First-principles data

DFT-r2SCAN gives Y3S4 in I4/mmm a magnetic moment per atom of 0.00 μ_B/atom. r2SCAN+rVV10 predicts that InAlS2 in I4/mcm has a magnetic moment per atom of 0.00 μ_B/atom. As measured, Fe2CrO4 (Fd-3m) has a saturation moment per atom of 0.286 μB. r2SCAN+U predicts that Fe2CrO4 in P4122 (remark: the magnetic order is undecided) has a magnetic moment per atom of 0.29 μ_B/atom. r2SCAN+rVV10 predicts that CsGe6Nb24Te24 in P4/m has a magnetic moment per atom of 0.00 μ_B/atom. DFT-HSE06 gives Au17InAl18S36 in Amm2 a magnetic moment per atom of 0.00 μ_B/atom. DFT-HSE06 gives In2WN4 in R-3 a magnetic moment per atom of 0.00 μ_B/atom. DFT-r2SCAN predicts that ZrNi in Pnma has a magnetic moment per atom of 0.00 μ_B/atom. r2SCAN+rVV10 predicts that SrNb2Se4 in Pbcn has a magnetic moment per atom of 0.00 μ_B/atom.